First-principles data

An O atom (bonded to 3 In and 1 Zn at 2.02 to 2.23 Å) in amorphous indium gallium zinc oxide with an atomic ratio of In:Ga:Zn = 2:1:2 (no defects, quench #2) was studied in HSE06 on r²SCAN geometries (remark: such values missed their lab check; a learned potential made the glass), where its quadrupole coupling C_Q of ¹⁷O equals -1.97 MHz.
An O atom (neighbours Zn at 1.90 Å (which has 4 O), Zn at 2.01 Å (4 O), Zn at 2.06 Å (5 O), In at 2.14 Å (5 O); 5.07 Å from the defect) at interstitial H (charge 0; as H on metal; nearest metals Zn at 1.7 Å, Zn at 1.7 Å, Zn at 2.8 Å, Zn at 3.0 Å and Zn at 3.1 Å) in amorphous In-Ga-Zn oxide (In:Ga:Zn = 1:3:6) was studied in HSE06 on r²SCAN geometries (remark: a learned potential made the glass; the structure isn't a minimum in HSE06; this form is never the stable one in HSE06), where its net s spin on the atom (in its PAW sphere) equals 0.002 electrons and its net p spin on the atom (in its PAW sphere) equals 0.081 electrons.
Within PBEsol on HSE06 geometries, the model's only Hf atom bonded to five O and one H in the amorphous HfO2 in a stack of HfO2 on In-terminated InAs(001) (remark: atoms' shifts narrowly missed their lab check; one small model of the interface; the frozen core made Hf's shifts 21% too large in test molecules) is found to have an initial-state Hf 4f binding-energy shift (relative to the mean line inside the amorphous HfO2) of -0.27 eV.
a shorted capacitor of monoclinic (P21/c) ZrO2 (001) between W(110) electrodes (8 cation planes thick, clamped to the polar phase's lattice, twofold axis a along the polar phase's long axis, bcc W strained to fit the film, abrupt single-domain model) was studied in PBEsol on r²SCAN+rVV10 geometries (remark: the same calculation in HSE06 missed its lab check), where its electron barrier (mean of both interfaces) equals 0.67 eV and its hole barrier (mean of both interfaces) equals 2.96 eV.
the Ru/o-Hf0.5Zr0.5O2/Ru stack in short circuit ((111)-oriented Pca2_1 film, (0001)-oriented metal) (6 cation planes thick, ordered alloy, hcp Ru strained to fit the film, abrupt single-domain model, polarization counted from cubic fluorite, polarized from bottom to top, with one added H atom just above cation plane 4 from the bottom (by its place in the cubic fluorite), one per 45 Å², neutral cell) was studied in PBEsol on r²SCAN+rVV10 geometries (remark: not checked against measurements), where its formation energy of the added H (relative to H2 at 0 K, uncorrected) equals 0.57 eV.
Within r²SCAN on r²SCAN+rVV10 geometries, a C atom (in C13H17HfO; bonded to H and 2 C; one of 3 alike) of the adsorbed product of the step O-H* + Hf(MeCp)2Me(OMe) → O-Hf(MeCp)2(OMe)* + CH4 on hydroxyl-terminated α-Al2O3(0001) at a bridging OH coverage of 15.3 nm⁻² (at a coverage of 0.73/nm²) (remark: the product may have lower forms) is found to have a Bader charge of C (ground state) of -0.09 e, a Bader charge of C (with the core hole, counting its charge) of -1.25 e, an adsorbate's gain of Bader electrons with the core hole (which overstates the charge transfer) of 0.12 and a range of the initial-state C 1s shifts over the like atoms (highest less lowest) of 0.22 eV.
An O atom (bonded to 1 In, 1 Ga and 2 Zn; 3.17 Å from the defect) at an O vacancy holding one H (charge +1; as H on metal; the missing O was bonded to 1 In, 1 Ga and 2 Zn; nearest metals Ga at 1.9 Å, Zn at 2.0 Å, In at 2.1 Å, Zn at 2.6 Å and Ga at 3.5 Å) in non-crystalline InGaZnO4 formed by cooling at 270 kelvin per picosecond was studied in HSE06 on r²SCAN geometries (remark: such values missed their lab check; a learned potential made the glass), where its quadrupole coupling C_Q of ¹⁷O equals 2.82 MHz.
Within harmonic transition-state theory on r²SCAN+rVV10//rev-vdW-DF2, the reaction Hf(N(CH3)2)(NH3)* → Hf(N(CH3)2)* + NH3* on Hf/N-terminated HfN(100) (remark: the same calculation in rev-vdW-DF2 missed its lab check on barriers; the program warned about an electronic state) is found to have a log10 of the forward rate constant in s⁻¹ (200 °C) of 2.1, a log10 of the forward rate constant in s⁻¹ (300 °C) of 3.8, a log10 of the forward rate constant in s⁻¹ (400 °C) of 5.1 and a log10 of the backward rate constant in s⁻¹ (300 °C, per site at unit coverages) of 4.6.
rhombohedral B6P (R-3m, no. 166) was studied in rev-vdW-DF2, where its shortest B-B distance equals 1.733 Å, its shortest B-P distance equals 1.913 Å and its shortest P-P distance equals 2.252 Å.
Substitutional Fe on the Si site in α-quartz O2Si (charge +1, spin 3/2, about C2 symmetry, nucleus: O with 2 Si at 1.60 to 1.63 Å, 3.5 Å from the atom with the most spin, mean of 2 alike) was studied in HSE06 hybrid DFT, where its principal ¹⁷O hyperfine value (smallest in size) equals -0.56 MHz, its principal ¹⁷O hyperfine value (middle in size) equals -0.79 MHz, its principal ¹⁷O hyperfine value (largest in size) equals -1.77 MHz and its core-polarization part of the isotropic ¹⁷O hyperfine coupling equals 0.11 MHz.
Within CCSD(T)//ωB97X-D3(BJ), the gas-phase electron–GeH2(AsH3) collision process yielding the GeH(AsH3)⁺ fragment ion, a neutral H atom and 2 free electrons (remark: not checked against measurements) is found to have a thermochemical threshold energy at 0 K of 9.69 eV.
The reaction [C4H9S]* + RuCp2 → C5H5* + [C4H9S]Ru(C5H5) (RuCp2 = bis(cyclopentadienyl)ruthenium) at a full inhibitor layer of butanethiol (bound by BuSH → C4H9S* + ½ H2; 5.7 per nm²), less one molecule per cell, on bare (0001) face of ruthenium (cell footprint 1.57 nm², gas pressure set to 10 Pa) was studied in transition-state theory on rev-vdW-DF2//r²SCAN+rVV10 (remark: not checked against measurements; from a constrained structure, not a true saddle; includes a rearrangement of the surface; the top may be a constrained point on the way into the layer; with estimated vibrations), where its log10 of the rate constant of the reaction from the adsorbed state in s⁻¹ (250 °C) equals -13.3.
Within DD-PBE0 on r²SCAN geometries, ruthenium interstitial in hydrogenated silicon nitride glass (SiN:H), 20 at.% hydrogen (q = +1 e, Fermi level in mid-gap, arithmetic mean over the global-minimum sites of the cells) (remark: not checked against measurements; the glass is a bond-switching model; the glass settled further in some cells) is found to have a solution energy (against a free Ru atom) of -2.94 eV.
Within HISS, a Si dangling bond (backed by three N) near the interface of SiO2 on Si3N4 (model 2) (within non-crystalline Si3N4, 5.4 Å from interface no. 1) (remark: one site in one model; a metastable level in HSE06; the defect moves or rebonds away from this site; the same calculation in HSE06 missed its lab check) is found to have a transition level above valence band of amorphous Si3N4 (0/-1) of 1.83 eV.
the gas-phase electron collision with C2F5CH=CH2 that yields a singly charged atomic hydrogen cation, neutral CF3CF2CHCH and 2 free electrons (parent molecule: 3,3,4,4,4-pentafluoro-1-butene) was studied in PBE0-D3(BJ)//ωB97X-D3(BJ), where its thermochemical threshold energy at 0 K equals 18.28 eV.
Within DFT-LDA, perovskite SrTiO3 with 1 Al for Ti and 1 F for O in 8 formula units (lowest arrangement found, stress-free, space group P1, pseudocubic axes a ≤ b ≤ c) (remark: not checked against measurements; omits the quantum motion that keeps real SrTiO3 non-polar; includes local shifts around the defects) is found to have a mean polar displacement of Ti along a of 0.003 Å, a mean polar displacement of Ti along b of 0.004 Å and a mean polar displacement of Ti along c of 0.057 Å.
Within transition-state theory on rev-vdW-DF2//r²SCAN+rVV10, TiBr4 adsorbed on bare (111) face of copper (cell footprint 0.88 nm², gas pressure set to 10 Pa) (remark: this method missed its lab check on desorption) is found to have a log10 of the equilibrium fractional coverage by the intact molecule, ignoring reactions (250 °C) of -1.2.
Within r2SCAN meta-GGA, defect complex of Cu_Ga and H near the interface of amorphous Al2O3 on amorphous InGaZnO4 (within non-crystalline InGaZnO4, 1.9 Å from interface no. 1) (remark: one site in one model; includes a wider rearrangement of the stack; its depth differs with its charge; not checked against measurements) is found to have a binding energy (positive if bound) relative to a free H atom (charge +2 before and after) of 3.31 eV, a binding energy (positive if bound) relative to a free H atom (charge +1 before and after) of 5.00 eV and a binding energy (positive if bound) relative to a free H atom (Fermi level at the VBM of amorphous InGaZnO4) of 4.04 eV.
Within PBE0-D3(BJ)//ωB97X-D3(BJ), the gas-phase dissociative ionization e⁻ + CdBr2 → CdBr + Br⁺ + 2 e⁻ (remark: not checked against measurements) is found to have a thermochemical threshold energy at 0 K of 15.14 eV.
Within r²SCAN+rVV10, the reaction Ta-O + H2 → Ta-H + H-O of one molecule with one Ta-O bond in amorphous-phase Ta2O5 (after reaction at a single typical 2.05 Å bond, target Ta originally 6-fold coordinated by O, leaving O 3-fold by Ta at 108° and 124° to the bond) (remark: a learned potential made the glass; reducing the cations instead may be far more favourable; the attacked bond doesn't fully break) is found to have a Bader charge of the attacked Ta of 2.83 e, a Bader charge of the leaving O of -1.30 e, a Bader charge of the molecule's attacking H of -0.43 e and a Bader charge of the transferred H of 0.64 e.
the transition state of the gas-phase insertion RhCl3 + SiH2 → Rh(SiH2Cl)Cl2 (singlet path, step 2 of 2) was studied in ωB97X-D3(BJ), where its magnitude of the imaginary frequency equals 51 cm-1 and its total Hirshfeld charge on the first reactant's atoms equals -0.17 e.
gadolinium-doped tetragonal Hf0.5Zr0.5O2 (space group P42/nmc) with Gd on 6.25% of its cation sites and compensating vacancies on 1.56% of its O sites (ε_xx = ε_yy = 0% referred to the polar phase's (111) plane, this phase's own lowest-energy orientation, one SQS realization, Hf15Zr15Gd2O63) was studied in r²SCAN+rVV10 (remark: the tetragonal cell is distorted, and is tetragonal only on average), where its volume per cation site equals 33.75 Å³ and its mean in-plane stress (positive if tensile) equals 0.6 GPa.
Within RPBE//rev-vdW-DF2, the reaction Ru(tmm)* → Ru(CH2C(CH)CH2)* + H* on Ru/Si-terminated CsCl-type RuSi(110) (tmm: trimethylenemethane) (remark: this method puts whole depositions too far uphill) is found to have a reaction energy (each species adsorbed separately) of 0.39 eV.
Hf diffusing interstitially in zinc-blende GeSi (F-43m, no. 216) (an ordered alloy, path: the lowest for long-range travel, charge 0) was studied in DFT (PBEsol) (remark: a change of spin could lower the barrier; not checked against measurements), where its lowest principal value of the saddle's elastic dipole less the ground state's orientation average (positive if it expands the crystal) equals -0.5 eV, its middle principal value of the saddle's elastic dipole less the ground state's orientation average (positive if it expands the crystal) equals 5.2 eV and its highest principal value of the saddle's elastic dipole less the ground state's orientation average (positive if it expands the crystal) equals 14.4 eV.